Sc6YBiO12 (space group R-3) by DFT (r2SCAN) → volume 13.0 Å³/atom
ordered Sn0.8Ge0.2Se (space group I4) by DFT (r2SCAN) → mean electron mass 0.18 m_e
TiCoPtGa (space group I-4m2), at 8 GPa by DFT (LDA) → volume 12.6 Å³/atom
Sr2AuAg (space group P4/mmm) by DFT (PBEsol) → volume 27.3 Å³/atom
Na2PdC2 (space group P-3m1) by DFT (r2SCAN) → mean lattice thermal conductivity at 300 K 5.459 W/(m K), lattice thermal conductivity across the c axis at 300 K 1.947 W/(m K), lattice thermal conductivity along the c axis at 300 K 12.48 W/(m K), mean lattice thermal conductivity at 300 K with a single isotope of each element 5.537 W/(m K)
ScAsS2 (space group P1) by PET-MAD-S 1.6 (machine-learned potential) → shear modulus (Hill average) 16.18 GPa, Young's modulus (Hill average) 41.36 GPa, Poisson's ratio (Hill average) 0.278, longitudinal speed of sound in a polycrystal 4.066 km/s, transverse speed of sound in a polycrystal 2.255 km/s, elastic Debye temperature 259.3 K
ZnIn2SiN4 (space group I-42m) by r2SCAN+D3(BJ) (remark: without LO-TO splitting) → top optical phonon 790 cm-1
CdZn3W4O16 (space group P2), (100) in-plane biaxial strain of +1% by PBEsol+U → calculated band gap 3.00 eV
MoNbNi (space group Ima2) by SevenNet-0 (machine-learned potential) → shear modulus (Hill average) 43.55 GPa, Young's modulus (Hill average) 122.9 GPa, Poisson's ratio (Hill average) 0.411, longitudinal speed of sound in a polycrystal 5.612 km/s, transverse speed of sound in a polycrystal 2.183 km/s, elastic Debye temperature 298.8 K
ordered NiSn1.25Ge0.75 (space group P-43m), +0.8% [001] uniaxial strain by DFT (PBEsol) → lowest optical phonon at the zone centre (negative if imaginary) 56.55 cm⁻¹
Sc4AsSe3 (space group Cmmm), +1% biaxial strain in the (001) plane by PET-OMat-S (machine-learned potential) → volume 20.9 Å³/atom
NaSnGaF6 (space group P3), on the lattice of InSnGaF6 by hybrid DFT (HSE06) → calculated smallest direct gap 5.704 eV
MgCu2InGaS5 (space group Cm) by hybrid DFT (HSE06) → density 3.980 g/cm³, mean distance to the nearest neighbour 2.339 Å, lattice constant a 20.24 Å, lattice constant b 3.871 Å, lattice constant c 5.488 Å, β of the conventional cell 105.6 °
FrTl2NbSe3S (space group Cm) by DFT (r2SCAN) → energy of formation -0.94 eV/atom
RuIr4 (space group R-3m) by hybrid DFT (HSE06) → density of states within about 0.2 eV of the Fermi level 0.670 states/eV per atom
YSc2In3N6 (space group P3m1) by hybrid DFT (HSE06) → volume 12.4 Å³/atom
HfZrTiTeO5 (space group P1) by MACE-MPA-0 (machine-learned potential) (remark: doubtful: it includes the strain energy of another functional's geometry) → energy of formation -2.84 eV/atom
4H-SiC, (0001) biaxial strain, ε∥ = -3.6%, ε⊥ = 0 by PBEsol+D3(BJ) → calculated smallest direct gap 3.076 eV; vs lab value: unstrained SiC (3C, F-43m): smallest direct gap = 5.8 eV (X5v-X1c critical point transition, assigned with band calculation, reflectivity)
NaInSnF6 (space group P312), (0001) in-plane biaxial strain of +0.5% by DFT (r2SCAN) → energy relative to the unstrained cell 0.119 meV/atom, mean in-plane stress, positive in tension 0.210 GPa
TiRuAl2 (space group Fm-3m), on the lattice of TiAgAl2 by DFT (r2SCAN) → density of states within about 0.2 eV of the Fermi level 1.081 states/eV per atom, mean Fermi velocity 2.491 10⁵ m/s, spin polarisation near the Fermi level 74.89 %, largest spin moment on one atom 0.657 μB
Hg2Cd2S3Se (space group P3m1) by DFT (r2SCAN) → mean electron mass 0.05 m_e
Al2B3N5 (space group Imm2), (001) in-plane biaxial strain of +2% by DFT (r2SCAN) → lattice constant a 2.815 Å, lattice constant b 14.00 Å, lattice constant c 3.946 Å, density 3.342 g/cm³, mean distance to the nearest neighbour 1.650 Å, shortest distance from Al to its first shell of neighbours 1.834 Å
CsZnAlF6 (space group P312) by DFT (r2SCAN) (remark: without LO-TO splitting) → top optical phonon 587 cm-1
Pt8Cu (space group I4/mmm) by EAM (force field) (remark: without LO-TO splitting) → top optical phonon 184 cm-1